compound & system & functional & remark & result \\
\hline
non-crystalline SiO2 with 4.1 surface OH groups per square nanometer & reaction O-[C4H12NSi]* + Hf(MeCp)2Me(OMe) → O-Hf(MeCp)2(OMe)* + [C4H12NSi]Me (Hf(MeCp)2Me(OMe) = methoxo(methyl)bis(methylcyclopentadienyl)hafnium) at a full inhibitor layer of bis(dimethylamino)dimethylsilane (bound by SiMe2(NMe2)2 + H* → SiC4H12N* + C2H7N; 2.1 per nm²), less one molecule per cell,, supercell area 1.45 nm², p_gas = 10 Pa & transition-state theory on HSE06-D3(BJ)//r2SCAN+rVV10 & not checked against measurements; a higher saddle may lie on the way; from a constrained structure, not a true saddle; one patch of a glass that a learned potential made; the reference layer relaxed to a lower form; the slab has a lower form; with estimated vibrations & log10 of the forward rate constant from the adsorbed state (s⁻¹) at 250 °C -18.8 \\
non-crystalline InGaZnO4 carrying 6.9 OH per nm² of surface & O atom (in HOZn; bonded to H and Zn, and to Zn of the surface) of the adsorbed product of the step O-ZnEt* + H2O → O-Zn(OH)* + C2H6 (earlier: ZnEt2 binds at O-H and loses Et as C2H6), θ = 0.86 nm⁻² & r2SCAN ΔSCF on r2SCAN+rVV10 geometries & not checked against measurements; one small patch, and a learned potential made the glass; the surface is metastable, as it has a lower form; the product may have lower forms & O 1s binding energy shift relative to O bonded to 2 H in gas-phase H2O -3.18 eV; O 1s BE shift, initial-state part (reference: O bonded to 2 H in gas-phase H2O) -0.17 eV; final-state contribution to the O 1s core-level shift relative to O bonded to 2 H in gas-phase H2O -3.01 eV \\